Simulation summary

| compound | space group | functional | calculated Eg^dir [eV] |
|---|---|---|---|
| PbZnTe2 | P3m1 | r2SCAN+rVV10 | 1.30 |